Relaxed structures from a DFT study of As on N's site next to Mg on Ga's site in GaN (P63mc)

They can include metastable forms and reference structures, such as a clean host or a free molecule. Learned potentials proposed many of the starting structures, and made any amorphous part.

A periodic cell (AsGa149MgN149, net moment 1 μB), relaxed in HSE06:
300
Lattice="15.9242 0 0 -7.9621 13.7908 0 0 0 15.534" pbc="T T T"
Ga 3.182 1.838 0.003
Ga 12.741 1.838 0.003
Ga -1.623 4.532 0.003
Ga 1.621 4.532 0.003
Ga -3.189 7.353 -0.001
Ga 3.188 7.353 -0.001
Ga -4.849 10.121 0.003
Ga 4.848 10.121 0.003
Ga 7.961 10.116 0.003
Ga -3.227 12.93 0.003
Ga -0.001 12.876 -0.001
Ga 3.226 12.93 0.003
Ga -0.001 7.056 0.058
Ga -1.852 10.263 0.058
Ga 1.851 10.263 0.058
N -0.001 1.835 1.952
N 3.182 1.837 1.956
N 6.368 1.84 1.952
N 9.555 1.841 1.952
N 12.741 1.837 1.956
N -1.597 4.584 1.959
N 1.596 4.584 1.959
N 4.777 4.595 1.952
N 7.961 4.597 1.952
N 11.146 4.595 1.952
N -0.001 7.314 1.985
N -3.185 7.355 1.957
N 3.184 7.355 1.957
N 6.371 7.356 1.952
N 9.552 7.356 1.952
N -4.791 10.117 1.959
N -1.629 10.134 1.985
N 1.628 10.134 1.986
N 4.79 10.117 1.959
N 7.962 10.117 1.956
N -6.374 12.874 1.952
N -3.195 12.882 1.959
N -0.001 12.871 1.957
N 3.194 12.882 1.959
N 6.373 12.874 1.952
Ga -0.001 9.194 2.547
Ga 1.59 0.919 2.591
Ga 4.775 0.928 2.594
Ga 7.962 0.926 2.585
Ga 11.148 0.928 2.594
Ga 14.333 0.919 2.591
Ga -0.001 3.67 2.591
Ga 3.19 3.672 2.594
Ga 6.37 3.679 2.588
Ga 9.553 3.679 2.588
Ga 12.733 3.672 2.594
Ga -1.611 6.418 2.61
Ga 1.61 6.418 2.61
Ga 4.782 6.433 2.585
Ga 7.961 6.434 2.588
Ga 11.141 6.433 2.585
Ga -3.21 9.187 2.61
Ga 3.209 9.187 2.61
Ga 6.377 9.192 2.594
Ga 9.546 9.192 2.594
Ga -4.785 11.956 2.591
Ga -1.599 11.976 2.61
Ga 1.598 11.977 2.61
Ga 4.784 11.956 2.592
Ga 7.962 11.954 2.591
N 1.592 0.92 4.543
N 4.777 0.923 4.544
N 7.961 0.924 4.537
N 11.146 0.923 4.544
N 14.331 0.92 4.543
N -0.001 3.674 4.542
N 3.187 3.676 4.544
N 6.37 3.678 4.541
N 9.553 3.678 4.541
N 12.736 3.676 4.544
N 4.781 6.434 4.537
N 7.961 6.435 4.541
N 11.142 6.434 4.537
N -0.001 9.194 4.515
N 6.372 9.192 4.544
N 9.551 9.192 4.544
N -4.781 11.954 4.542
N 4.78 11.954 4.542
N 7.961 11.952 4.543
N -1.596 6.433 4.555
N 1.595 6.433 4.555
N -3.19 9.193 4.555
N 3.189 9.193 4.555
N -1.594 11.957 4.555
N 1.593 11.957 4.555
Ga -0.001 1.837 5.18
Ga 3.184 1.839 5.18
Ga 6.37 1.841 5.178
Ga 9.553 1.841 5.178
Ga 12.739 1.839 5.18
Ga -1.593 4.589 5.178
Ga 1.592 4.589 5.178
Ga 4.779 4.597 5.178
Ga 7.961 4.597 5.177
Ga 11.144 4.597 5.178
Ga -3.194 7.35 5.178
Ga -0.001 7.362 5.177
Ga 3.193 7.35 5.178
Ga 6.371 7.353 5.178
Ga 9.552 7.353 5.178
Ga -4.785 10.117 5.178
Ga -1.588 10.11 5.177
Ga 1.586 10.11 5.177
Ga 4.784 10.117 5.178
Ga 7.961 10.114 5.18
Ga -6.372 12.873 5.18
Ga -3.192 12.876 5.178
Ga -0.001 12.881 5.178
Ga 3.191 12.876 5.178
Ga 6.371 12.873 5.18
N -0.001 1.837 7.13
N 3.183 1.838 7.129
N 6.369 1.84 7.129
N 9.553 1.84 7.129
N 12.74 1.838 7.129
N -1.593 4.589 7.125
N 1.592 4.589 7.125
N 4.778 4.597 7.129
N 7.961 4.597 7.129
N 11.145 4.597 7.129
N -3.193 7.351 7.122
N -0.001 7.362 7.14
N 3.192 7.351 7.122
N 6.37 7.354 7.129
N 9.553 7.354 7.129
N -4.785 10.117 7.125
N -1.587 10.11 7.14
N 1.586 10.11 7.14
N 4.783 10.117 7.125
N 7.961 10.115 7.129
N -6.372 12.872 7.13
N -3.192 12.876 7.125
N -0.001 12.88 7.122
N 3.191 12.876 7.125
N 6.37 12.872 7.13
Ga -1.603 6.428 7.747
Ga 1.602 6.428 7.747
Ga -3.197 9.189 7.747
Ga 3.196 9.189 7.747
Ga -1.595 11.965 7.747
Ga 1.594 11.965 7.747
Ga 1.591 0.919 7.766
Ga 4.776 0.923 7.765
Ga 7.961 0.924 7.769
Ga 11.147 0.923 7.765
Ga 14.332 0.919 7.767
Ga -0.001 3.675 7.767
Ga 3.187 3.676 7.765
Ga 6.37 3.678 7.767
Ga 9.553 3.678 7.767
Ga 12.736 3.676 7.765
Ga 4.781 6.434 7.769
Ga 7.961 6.435 7.767
Ga 11.142 6.434 7.769
Ga -0.001 9.194 7.805
Ga 6.372 9.193 7.765
Ga 9.551 9.193 7.765
Ga -4.78 11.954 7.767
Ga 4.779 11.954 7.767
Ga 7.961 11.953 7.766
N 1.592 0.919 9.717
N 4.776 0.927 9.714
N 7.961 0.924 9.72
N 11.147 0.927 9.714
N 14.331 0.919 9.717
N -0.001 3.676 9.717
N 3.191 3.673 9.714
N 6.37 3.679 9.718
N 9.553 3.679 9.718
N 12.732 3.673 9.714
N -1.618 6.415 9.69
N 1.617 6.415 9.69
N 4.78 6.434 9.72
N 7.961 6.434 9.718
N 11.143 6.434 9.72
N -3.216 9.183 9.69
N 3.215 9.183 9.69
N 6.376 9.191 9.714
N 9.547 9.191 9.714
N -4.78 11.953 9.717
N -1.599 11.984 9.69
N 1.598 11.984 9.69
N 4.778 11.953 9.717
N 7.961 11.953 9.717
N -0.001 9.194 9.806
Ga -0.001 7.261 10.306
Ga -1.675 10.161 10.306
Ga 1.673 10.16 10.306
Ga -0.001 1.837 10.355
Ga 3.184 1.839 10.352
Ga 6.369 1.841 10.356
Ga 9.554 1.841 10.356
Ga 12.739 1.839 10.352
Ga -1.601 4.583 10.355
Ga 1.599 4.583 10.355
Ga 4.779 4.596 10.356
Ga 7.961 4.597 10.354
Ga 11.144 4.596 10.356
Ga -3.189 7.353 10.355
Ga 3.188 7.353 10.355
Ga 6.371 7.354 10.356
Ga 9.552 7.354 10.356
Ga -4.794 10.114 10.355
Ga 4.793 10.114 10.355
Ga 7.961 10.114 10.352
Ga -6.372 12.873 10.355
Ga -3.194 12.885 10.355
Ga -0.001 12.875 10.355
Ga 3.193 12.885 10.355
Ga 6.371 12.873 10.355
N -0.001 7.2 12.236
N -1.728 10.191 12.236
N 1.726 10.191 12.236
N -0.001 1.833 12.306
N 3.182 1.838 12.302
N 6.37 1.842 12.308
N 9.553 1.842 12.308
N 12.741 1.837 12.302
N -1.607 4.566 12.303
N 1.606 4.566 12.303
N 4.78 4.597 12.308
N 7.961 4.597 12.306
N 11.143 4.597 12.308
N -3.184 7.356 12.31
N 3.182 7.356 12.31
N 6.371 7.353 12.308
N 9.552 7.353 12.308
Mg -0.001 9.194 12.255
N -4.812 10.117 12.303
N 4.81 10.117 12.303
N 7.961 10.116 12.302
N -6.375 12.874 12.306
N -3.205 12.899 12.303
N -0.001 12.869 12.31
N 3.204 12.899 12.303
N 6.374 12.874 12.306
Ga 1.592 0.92 12.94
Ga 4.772 0.931 12.94
Ga 7.961 0.918 12.944
Ga 11.151 0.931 12.94
Ga 14.331 0.92 12.94
Ga -0.001 3.672 12.937
Ga 3.192 3.668 12.94
Ga 6.372 3.679 12.943
Ga 9.551 3.679 12.943
Ga 12.731 3.668 12.94
Ga -1.59 6.412 12.934
Ga 1.589 6.412 12.934
Ga 4.775 6.437 12.944
Ga 7.961 6.433 12.943
Ga 11.148 6.437 12.944
Ga -3.205 9.209 12.934
Ga 3.204 9.209 12.935
Ga 6.382 9.192 12.94
Ga 9.541 9.192 12.94
Ga -4.782 11.955 12.937
Ga -1.616 11.962 12.934
Ga 1.614 11.962 12.935
Ga 4.781 11.955 12.937
Ga 7.961 11.952 12.94
As 0 9.194 14.78
N 1.592 0.92 14.896
N 7.961 0.926 14.899
N 14.331 0.92 14.896
N 4.768 0.951 14.893
N 11.155 0.951 14.893
N -0.001 3.661 14.898
N 3.207 3.654 14.893
N 6.374 3.68 14.896
N 9.549 3.68 14.896
N 12.716 3.654 14.893
N -1.644 6.343 14.897
N 1.643 6.343 14.897
N 4.782 6.433 14.899
N 7.961 6.431 14.896
N 11.141 6.433 14.899
N -3.291 9.196 14.897
N 3.29 9.196 14.897
N 6.401 9.186 14.893
N 9.522 9.186 14.893
N -4.792 11.96 14.898
N -1.648 12.043 14.897
N 1.646 12.043 14.897
N 4.791 11.96 14.899
N 7.961 11.952 14.896
Ga -0.001 1.828 15.532
Ga 6.37 1.845 15.53
Ga 9.553 1.845 15.531
Ga 4.783 4.595 15.531
Ga 7.961 4.597 15.532
Ga 11.14 4.595 15.53
Ga 6.374 7.351 15.531
Ga 9.549 7.351 15.53
Ga -6.38 12.877 15.532
Ga 6.379 12.877 15.532

A periodic cell (AsGa149MgN149, charge -1), relaxed in HSE06:
300
Lattice="15.9242 0 0 -7.9621 13.7908 0 0 0 15.534" pbc="T T T"
Ga 3.182 1.838 0.002
Ga 12.741 1.838 0.002
Ga -1.616 4.546 0
Ga 1.615 4.545 0
Ga -4.834 10.119 0
Ga 4.833 10.118 0
Ga 7.962 10.115 0.002
Ga -3.218 12.917 0
Ga 3.217 12.917 0
Ga 0 7.128 0.08
Ga -1.79 10.227 0.08
Ga 1.788 10.227 0.08
N 0 1.834 1.953
N 3.181 1.837 1.956
N 6.368 1.841 1.951
N 9.555 1.841 1.951
N 12.742 1.837 1.956
N -1.598 4.581 1.959
N 1.597 4.581 1.959
N 4.778 4.595 1.951
N 7.962 4.597 1.953
N 11.145 4.595 1.951
N 0 7.299 2.02
N -3.185 7.355 1.958
N 3.184 7.355 1.958
N 6.372 7.355 1.951
N 9.551 7.355 1.951
N -4.794 10.117 1.959
N -1.641 10.141 2.02
N 1.64 10.141 2.02
N 4.793 10.117 1.959
N 7.962 10.117 1.956
N -6.375 12.874 1.953
N -3.197 12.884 1.959
N 0 12.871 1.958
N 3.196 12.884 1.959
N 6.374 12.874 1.953
Ga 0 9.194 2.527
Ga 1.591 0.919 2.59
Ga 4.775 0.927 2.592
Ga 7.962 0.922 2.581
Ga 11.149 0.927 2.591
Ga 14.333 0.919 2.59
Ga 0 3.671 2.589
Ga 3.19 3.672 2.592
Ga 6.37 3.678 2.587
Ga 9.553 3.678 2.587
Ga 12.734 3.672 2.592
Ga -1.609 6.417 2.613
Ga 1.608 6.417 2.613
Ga 4.779 6.434 2.581
Ga 7.962 6.435 2.587
Ga 11.144 6.434 2.581
Ga -3.21 9.189 2.613
Ga 3.209 9.189 2.613
Ga 6.377 9.192 2.591
Ga 9.547 9.192 2.592
Ga -4.783 11.955 2.589
Ga -1.601 11.976 2.613
Ga 1.6 11.976 2.613
Ga 4.782 11.955 2.589
Ga 7.962 11.953 2.59
N 1.592 0.919 4.543
N 4.777 0.924 4.543
N 7.962 0.927 4.535
N 11.147 0.924 4.543
N 14.331 0.919 4.543
N 0 3.673 4.541
N 3.189 3.675 4.543
N 6.37 3.678 4.541
N 9.553 3.678 4.541
N 12.735 3.675 4.543
N 4.784 6.432 4.535
N 7.962 6.434 4.541
N 11.139 6.432 4.535
N -0.001 9.194 4.512
N 6.374 9.191 4.543
N 9.55 9.191 4.543
N -4.782 11.954 4.541
N 4.781 11.954 4.541
N 7.962 11.952 4.543
N -1.601 6.428 4.56
N 1.601 6.428 4.56
N -3.196 9.19 4.56
N 3.196 9.19 4.56
N -1.596 11.963 4.56
N 1.594 11.963 4.56
Ga 0 1.837 5.18
Ga 3.184 1.839 5.18
Ga 6.37 1.841 5.177
Ga 9.553 1.841 5.177
Ga 12.739 1.839 5.18
Ga -1.594 4.588 5.178
Ga 1.593 4.588 5.178
Ga 4.779 4.596 5.177
Ga 7.962 4.597 5.177
Ga 11.144 4.596 5.177
Ga -3.196 7.349 5.176
Ga 3.195 7.349 5.176
Ga 0 7.362 5.165
Ga 6.371 7.353 5.177
Ga 9.552 7.353 5.177
Ga -4.786 10.117 5.178
Ga -1.587 10.11 5.165
Ga 1.586 10.11 5.165
Ga 4.785 10.117 5.178
Ga 7.962 10.113 5.18
Ga -6.372 12.872 5.18
Ga -3.193 12.877 5.178
Ga -0.001 12.884 5.176
Ga 3.192 12.877 5.178
Ga 6.371 12.872 5.18
N 0 1.836 7.131
N 3.183 1.838 7.13
N 6.369 1.841 7.129
N 9.554 1.841 7.129
N 12.74 1.838 7.13
N -1.593 4.585 7.123
N 1.592 4.585 7.123
N 4.778 4.596 7.129
N 7.962 4.597 7.13
N 11.145 4.596 7.129
N -3.197 7.348 7.117
N 3.196 7.348 7.117
N -0.001 7.357 7.126
N 6.371 7.354 7.129
N 9.553 7.354 7.129
N -4.788 10.119 7.123
N -1.591 10.112 7.126
N 1.59 10.112 7.126
N 4.787 10.119 7.123
N 7.962 10.114 7.13
N -6.372 12.872 7.131
N -3.196 12.878 7.123
N -0.001 12.885 7.117
N 3.195 12.878 7.123
N 6.371 12.872 7.131
Ga -1.603 6.428 7.738
Ga 1.602 6.428 7.738
Ga -3.197 9.188 7.738
Ga 3.196 9.188 7.738
Ga -1.594 11.965 7.738
Ga 1.593 11.965 7.738
Ga 1.592 0.919 7.768
Ga 4.776 0.921 7.767
Ga 7.962 0.923 7.77
Ga 11.147 0.921 7.767
Ga 14.331 0.919 7.768
Ga -0.001 3.675 7.768
Ga 3.186 3.676 7.767
Ga 6.369 3.678 7.768
Ga 9.554 3.678 7.768
Ga 12.737 3.676 7.767
Ga 4.78 6.434 7.77
Ga 7.962 6.435 7.768
Ga 11.143 6.434 7.77
Ga 0 9.194 7.784
Ga 6.371 9.193 7.767
Ga 9.552 9.193 7.767
Ga -4.78 11.953 7.768
Ga 4.779 11.953 7.768
Ga 7.962 11.952 7.768
N 1.592 0.919 9.718
N 4.776 0.926 9.716
N 7.962 0.925 9.72
N 11.147 0.926 9.715
N 14.332 0.919 9.718
N 0 3.677 9.717
N 3.19 3.673 9.715
N 6.37 3.678 9.719
N 9.553 3.678 9.719
N 12.733 3.673 9.715
N -1.622 6.413 9.674
N 1.621 6.413 9.674
N 4.781 6.433 9.72
N 7.962 6.434 9.719
N 11.142 6.433 9.72
N -3.219 9.179 9.674
N 3.219 9.179 9.674
N 6.376 9.191 9.715
N 9.547 9.191 9.715
N -4.779 11.952 9.717
N -1.598 11.989 9.674
N 1.597 11.989 9.674
N 4.778 11.952 9.717
N 7.962 11.952 9.718
N -0.001 9.194 9.761
Ga -0.001 7.271 10.287
Ga -1.665 10.155 10.288
Ga 1.664 10.155 10.287
Ga 0 1.839 10.357
Ga 3.185 1.839 10.355
Ga 6.369 1.839 10.358
Ga 9.554 1.839 10.358
Ga 12.739 1.839 10.355
Ga -1.599 4.591 10.358
Ga 1.598 4.591 10.358
Ga 4.777 4.597 10.358
Ga 7.962 4.597 10.356
Ga 11.146 4.597 10.358
Ga -3.184 7.356 10.352
Ga 3.183 7.356 10.352
Ga 6.37 7.354 10.358
Ga 9.554 7.354 10.358
Ga -4.786 10.111 10.358
Ga 4.785 10.111 10.358
Ga 7.962 10.113 10.355
Ga -6.37 12.871 10.357
Ga -3.187 12.879 10.358
Ga -0.001 12.869 10.352
Ga 3.186 12.879 10.358
Ga 6.369 12.871 10.357
N -0.001 7.179 12.182
N -1.745 10.201 12.182
N 1.744 10.201 12.182
N 0 1.834 12.307
N 3.183 1.838 12.304
N 6.371 1.841 12.31
N 9.552 1.841 12.31
N 12.74 1.838 12.304
N -1.608 4.568 12.304
N 1.607 4.568 12.304
N 4.78 4.597 12.31
N 7.962 4.597 12.307
N 11.143 4.597 12.31
N -3.181 7.358 12.307
N 3.18 7.358 12.307
N 6.371 7.352 12.31
N 9.553 7.352 12.31
Mg -0.001 9.194 12.339
N -4.811 10.114 12.304
N 4.81 10.114 12.304
N 7.962 10.115 12.304
N -6.375 12.874 12.307
N -3.203 12.899 12.304
N -0.001 12.866 12.307
N 3.202 12.899 12.304
N 6.374 12.874 12.307
Ga 1.593 0.92 12.941
Ga 4.773 0.927 12.942
Ga 7.962 0.909 12.944
Ga 11.15 0.927 12.942
Ga 14.331 0.92 12.941
Ga 0 3.677 12.937
Ga 3.189 3.67 12.942
Ga 6.371 3.678 12.944
Ga 9.552 3.678 12.944
Ga 12.734 3.67 12.942
Ga -1.573 6.426 12.934
Ga 1.572 6.426 12.934
Ga 4.768 6.441 12.944
Ga 7.962 6.434 12.944
Ga 11.155 6.441 12.944
Ga -3.184 9.216 12.934
Ga 3.183 9.216 12.934
Ga 6.378 9.193 12.942
Ga 9.546 9.193 12.942
Ga -1.611 11.939 12.934
Ga 1.61 11.939 12.934
Ga -4.778 11.952 12.937
Ga 4.777 11.952 12.937
Ga 7.962 11.951 12.941
As -0.001 9.194 14.719
N 1.592 0.919 14.897
N 4.768 0.948 14.895
N 7.962 0.922 14.9
N 11.156 0.948 14.895
N 14.332 0.919 14.897
N 0 3.66 14.898
N 3.204 3.655 14.895
N 6.373 3.68 14.898
N 9.55 3.68 14.898
N 12.719 3.655 14.895
N 1.633 6.35 14.899
N -1.634 6.35 14.899
N 4.779 6.434 14.9
N 7.962 6.431 14.898
N 11.144 6.434 14.9
N -3.28 9.201 14.899
N 3.279 9.201 14.899
N 6.398 9.187 14.895
N 9.525 9.187 14.895
N -4.793 11.961 14.898
N -1.647 12.03 14.899
N 1.646 12.03 14.899
N 4.792 11.961 14.898
N 7.962 11.952 14.897
Ga -0.001 1.83 15.531
Ga 6.371 1.841 15.529
Ga 9.552 1.841 15.529
Ga 4.78 4.597 15.529
Ga 7.962 4.597 15.531
Ga 11.144 4.597 15.529
Ga -3.177 7.36 15.527
Ga 3.176 7.36 15.527
Ga 6.37 7.353 15.529
Ga 9.553 7.353 15.529
Ga -6.378 12.876 15.531
Ga 0 12.862 15.527
Ga 6.377 12.876 15.531

A periodic cell (AsGa149MgN149, net moment 1 μB), relaxed in DD-r2SCAN (18.4% exact exchange):
300
Lattice="15.8551 0 0 -7.9275 13.7309 0 0 0 15.4707" pbc="T T T"
Ga 3.167 1.83 0.003
Ga 12.685 1.83 0.003
Ga -1.617 4.512 0.003
Ga 1.614 4.512 0.003
Ga 7.926 4.577 -0.002
Ga -3.177 7.321 -0.001
Ga 3.174 7.321 -0.001
Ga -4.83 10.077 0.003
Ga 4.827 10.077 0.004
Ga 7.926 10.072 0.003
Ga -0.001 12.821 -0.001
Ga -3.214 12.874 0.003
Ga 3.212 12.874 0.004
Ga -0.001 7.026 0.056
Ga -1.845 10.219 0.056
Ga 1.842 10.219 0.057
N -0.001 1.827 1.944
N 3.167 1.83 1.948
N 6.339 1.833 1.943
N 9.513 1.833 1.943
N 12.685 1.829 1.948
N 4.756 4.575 1.943
N 7.926 4.577 1.944
N 11.096 4.575 1.943
N -3.172 7.324 1.949
N 3.169 7.324 1.949
N 6.343 7.324 1.943
N 9.51 7.324 1.943
N 7.926 10.073 1.948
N -6.347 12.818 1.944
N -0.001 12.815 1.949
N 6.344 12.818 1.944
N -1.591 4.564 1.95
N 1.588 4.564 1.951
N -0.001 7.282 1.976
N -4.772 10.073 1.95
N -1.622 10.09 1.976
N 1.62 10.09 1.977
N 4.769 10.073 1.951
N -3.182 12.826 1.95
N 3.179 12.826 1.951
Ga -0.001 9.154 2.538
Ga 1.583 0.915 2.581
Ga 4.753 0.924 2.584
Ga 7.926 0.922 2.574
Ga 11.099 0.924 2.584
Ga 14.269 0.915 2.581
Ga -0.001 3.654 2.581
Ga 3.176 3.656 2.584
Ga 6.342 3.663 2.577
Ga 9.51 3.663 2.578
Ga 12.676 3.656 2.584
Ga -1.605 6.391 2.599
Ga 1.602 6.391 2.599
Ga 4.76 6.405 2.574
Ga 7.926 6.406 2.578
Ga 11.092 6.405 2.574
Ga -3.196 9.148 2.599
Ga 3.194 9.148 2.599
Ga 6.348 9.152 2.584
Ga 9.504 9.152 2.584
Ga -4.765 11.904 2.581
Ga -1.593 11.924 2.599
Ga 1.59 11.924 2.599
Ga 4.762 11.904 2.581
Ga 7.926 11.902 2.581
N 1.584 0.916 4.524
N 4.756 0.919 4.525
N 7.926 0.92 4.518
N 11.097 0.919 4.525
N 14.268 0.915 4.524
N -0.001 3.658 4.523
N 3.173 3.661 4.525
N 6.342 3.662 4.522
N 9.511 3.662 4.522
N 12.68 3.661 4.525
N -1.59 6.405 4.536
N 1.587 6.405 4.536
N 4.759 6.406 4.518
N 7.926 6.407 4.522
N 11.093 6.406 4.518
N -3.177 9.153 4.536
N -0.001 9.154 4.498
N 3.174 9.153 4.537
N 6.343 9.152 4.525
N 9.509 9.152 4.525
N -4.761 11.902 4.523
N -1.588 11.904 4.536
N 1.586 11.904 4.537
N 4.758 11.902 4.523
N 7.926 11.9 4.524
Ga -0.002 1.829 5.159
Ga 3.169 1.831 5.159
Ga 6.342 1.834 5.157
Ga 9.511 1.833 5.157
Ga 12.683 1.831 5.159
Ga -1.587 4.569 5.157
Ga 1.585 4.569 5.157
Ga 4.758 4.577 5.157
Ga 7.926 4.577 5.156
Ga 11.095 4.577 5.157
Ga -3.181 7.319 5.157
Ga -0.001 7.33 5.157
Ga 3.178 7.319 5.157
Ga 6.342 7.322 5.157
Ga 9.51 7.321 5.157
Ga -4.765 10.073 5.157
Ga -1.581 10.066 5.157
Ga 1.579 10.067 5.157
Ga 4.762 10.073 5.158
Ga 7.926 10.07 5.159
Ga -6.346 12.817 5.159
Ga -3.179 12.82 5.157
Ga -0.001 12.825 5.157
Ga 3.176 12.82 5.158
Ga 6.342 12.817 5.159
N -0.001 1.829 7.101
N 3.169 1.83 7.1
N 6.341 1.832 7.1
N 9.511 1.832 7.1
N 12.684 1.83 7.1
N -1.587 4.57 7.096
N 1.584 4.57 7.096
N 4.757 4.577 7.1
N 7.926 4.577 7.1
N 11.096 4.577 7.1
N -3.18 7.319 7.093
N -0.001 7.33 7.111
N 3.177 7.319 7.093
N 6.342 7.322 7.1
N 9.511 7.322 7.1
N -4.765 10.073 7.096
N -1.581 10.066 7.111
N 1.578 10.066 7.111
N 4.762 10.073 7.096
N 7.926 10.071 7.1
N -6.345 12.816 7.101
N -3.179 12.82 7.096
N -0.001 12.824 7.093
N 3.176 12.82 7.096
N 6.342 12.816 7.101
Ga 1.584 0.915 7.735
Ga 4.755 0.919 7.734
Ga 7.926 0.92 7.738
Ga 11.097 0.919 7.734
Ga 14.268 0.915 7.735
Ga -0.001 3.659 7.735
Ga 3.172 3.66 7.734
Ga 6.341 3.662 7.735
Ga 9.511 3.662 7.736
Ga 12.68 3.66 7.734
Ga -1.597 6.4 7.716
Ga 1.594 6.4 7.716
Ga 4.759 6.406 7.737
Ga 7.926 6.407 7.736
Ga 11.093 6.406 7.738
Ga -3.184 9.149 7.716
Ga 3.181 9.149 7.716
Ga 6.343 9.153 7.734
Ga 9.509 9.153 7.734
Ga -4.761 11.902 7.735
Ga -1.589 11.913 7.716
Ga 1.586 11.913 7.716
Ga 4.758 11.902 7.735
Ga 7.926 11.901 7.735
Ga -0.001 9.154 7.775
N 1.584 0.915 9.677
N 4.755 0.924 9.674
N 7.926 0.92 9.68
N 11.098 0.923 9.674
N 14.268 0.915 9.677
N -0.001 3.66 9.677
N 3.176 3.657 9.674
N 6.342 3.663 9.678
N 9.51 3.663 9.678
N 12.676 3.657 9.674
N -1.612 6.387 9.65
N 1.609 6.387 9.65
N 4.759 6.406 9.68
N 7.926 6.406 9.678
N 11.093 6.406 9.68
N -3.203 9.143 9.65
N 3.2 9.143 9.65
N 6.348 9.151 9.674
N 9.504 9.151 9.674
N -4.76 11.901 9.677
N -1.593 11.933 9.65
N 1.59 11.932 9.65
N 4.757 11.901 9.677
N 7.926 11.901 9.677
N -0.002 9.154 9.767
Ga -0.001 1.829 10.313
Ga 3.169 1.831 10.311
Ga 6.341 1.833 10.314
Ga 9.512 1.833 10.314
Ga 12.683 1.831 10.311
Ga -1.595 4.563 10.313
Ga 1.592 4.563 10.313
Ga 4.757 4.576 10.314
Ga 7.926 4.577 10.313
Ga 11.095 4.576 10.314
Ga -0.002 7.229 10.265
Ga -3.176 7.321 10.313
Ga 3.173 7.322 10.313
Ga 6.343 7.322 10.314
Ga 9.509 7.322 10.314
Ga -4.775 10.07 10.313
Ga -1.669 10.117 10.265
Ga 1.666 10.117 10.266
Ga 4.772 10.07 10.313
Ga 7.926 10.07 10.311
Ga -6.345 12.817 10.313
Ga -3.181 12.83 10.313
Ga -0.001 12.82 10.313
Ga 3.178 12.83 10.313
Ga 6.342 12.817 10.313
N -0.002 7.167 12.186
Mg -0.002 9.154 12.204
N -1.722 10.148 12.186
N 1.719 10.148 12.186
N -0.001 1.825 12.256
N 3.167 1.83 12.251
N 6.342 1.834 12.258
N 9.51 1.834 12.258
N 12.685 1.83 12.251
N -1.601 4.546 12.253
N 1.598 4.546 12.253
N 4.758 4.577 12.258
N 7.926 4.577 12.256
N 11.094 4.577 12.258
N -3.171 7.324 12.26
N 3.168 7.324 12.26
N 6.343 7.321 12.258
N 9.51 7.321 12.258
N -4.792 10.073 12.253
N 4.789 10.073 12.253
N 7.926 10.072 12.251
N -6.348 12.819 12.256
N -3.193 12.844 12.253
N -0.001 12.814 12.26
N 3.19 12.844 12.253
N 6.345 12.818 12.256
Ga 1.584 0.916 12.887
Ga 4.75 0.928 12.888
Ga 7.926 0.914 12.891
Ga 11.102 0.928 12.888
Ga 14.268 0.916 12.887
Ga -0.002 3.656 12.885
Ga 3.178 3.652 12.888
Ga 6.343 3.663 12.891
Ga 9.509 3.663 12.891
Ga 12.674 3.652 12.888
Ga -1.585 6.383 12.882
Ga 1.582 6.383 12.882
Ga 4.754 6.409 12.891
Ga 7.926 6.405 12.891
Ga 11.098 6.409 12.891
Ga -3.193 9.169 12.882
Ga 3.19 9.169 12.882
Ga 6.353 9.152 12.888
Ga 9.499 9.152 12.888
Ga -4.763 11.903 12.885
Ga -1.61 11.911 12.882
Ga 1.607 11.911 12.882
Ga 4.76 11.903 12.885
Ga 7.926 11.9 12.887
As -0.001 9.155 14.724
N 1.584 0.916 14.835
N 4.747 0.947 14.832
N 7.926 0.922 14.838
N 11.106 0.947 14.832
N 14.268 0.916 14.835
N -0.001 3.646 14.838
N 3.193 3.638 14.833
N 12.659 3.639 14.832
N 6.345 3.664 14.835
N 9.507 3.665 14.835
N -1.638 6.316 14.836
N 1.635 6.315 14.836
N 4.761 6.405 14.838
N 7.926 6.403 14.835
N 11.091 6.405 14.838
N 6.372 9.146 14.832
N 9.48 9.146 14.832
N -3.278 9.156 14.836
N 3.276 9.156 14.837
N -4.772 11.909 14.838
N 4.769 11.908 14.838
N 7.926 11.9 14.835
N -1.641 11.991 14.836
N 1.639 11.991 14.836
Ga -0.001 1.82 15.469
Ga 6.342 1.837 15.467
Ga 9.51 1.837 15.467
Ga 4.761 4.575 15.468
Ga 11.091 4.575 15.467
Ga 6.346 7.319 15.468
Ga 9.507 7.319 15.468
Ga -6.353 12.821 15.469
Ga 6.35 12.821 15.469
